Calculated properties

## HfZrO4 (Cmmm), +1% biaxial strain in the (001) plane
SevenNet-l3i5 (machine-learned potential) results
mean atomic volume: 13.2 A^3/atom